Calculated properties

Crystal  System  Functional  Remark  Result
gaseous MnCp(CO)(CNMe)  name: carbonyl(cyclopentadienyl)(methyl isocyanide)manganese  ωB97X-D3(BJ)  a ground state's spin is unsure  Hirshfeld spin density on the CO ligand -0.05; Hirshfeld spin population on the methyl isocyanide ligand 0.07
am-SiO2 with a surface F concentration of 4.1 at./nm²  C atom (bonded to 3 H and O) of intact adsorbed Hf(MeCp)2Me(OMe), surface concentration Γ = 0.69 nm⁻²  r2SCAN ΔSCF on r2SCAN+rVV10 geometries  its lab check passed, but had no case like this; one small patch, and a learned potential made the glass; the surface is metastable, as it has a lower form; partly dissociated, with a bond stretched by over 18%  E_B(C 1s) (adsorbate-free surface E_vac = 0, calibrated to one experimental line) 292.22 eV
monoclinic gallium sesquioxide  vanadium dopant on a gallium site, defect density 1e20 cm⁻³, oct. Ga site, defect charge +2, no ph-e scattering, b < c < a setting  r2SCAN + T-matrix and Boltzmann transport  this method missed its lab check on dopants that give free carriers; the defect's scattering is probably a little low; the change in the bonds probably reaches beyond the atoms calculated  κ_L along a at 300 K 12.0 W/(m K); b-axis lattice thermal conductivity κ_lat at 300 K 18.1 W/(m K); phonon thermal conductivity normal to the (001) plane at 300 K 15.3 W/(m K)
gas-phase dissociation NbCl4(NHtBu) → NbCl4 + NHtBu  -  r2SCAN-D4//ωB97X-D3(BJ)  not checked against measurements  ΔE_diss(0 K) 2.65 eV
the aqueous cleavage of the Si-N bond of SiF3-NHSiH3 (a cluster model of silicon nitride) by F⁻  4 further explicit waters, etchant at 1 mol/L, an alternative to the lowest path found, associative path  PBE0-D3(BJ)/SMD//B3LYP-D4  this method missed its lab check; ωB97M-V's Si-N barriers are far below those from measured etch rates  Gibbs free energy barrier at 25 °C (largest rise from the reactants or any preceding minimum) 43.4 kJ mol⁻¹
amorphous mixed oxide of indium, gallium and zinc in the atomic proportions 2:3:1  In atom (bonded to 5 O at 2.05 to 2.36 Å), defect-free quenched configuration #4  DFT (r2SCAN)  such values missed their lab check, which had only other elements; a learned potential made the glass  ¹¹⁵In NMR quadrupolar coupling parameter C_Q 250 MHz; EFG asymmetry parameter η 0.69
gaseous V(O)Et3⁻  doublet, anion of: triethyloxovanadium  ωB97X-D3(BJ)  -  vanadium–oxygen distance 1.601 Å; minimum V–C distance between central atom and ligand 2.084 Å; longest center-to-ligand V–C distance 2.115 Å; smallest angle subtended at vanadium by two bonded carbon atoms 101 °; maximum C-V-C angle 113 °; narrowest C–V–O angle 105 °
clean Si(001)-(2×1) surface  band of the rock of GeH3 bonded to Ge (2 modes per cell) at the reacting site after the step GeH4(g) → GeH3* + H* (at neighbouring atoms of two dimers in one row (bare Ge and bare Ge)), computational cell 2.4 nm² in area  r2SCAN+rVV10  not checked against measurements; the product may have lower forms  IR intensity per cell from the dynamic dipole normal to the surface 0.6 km/mol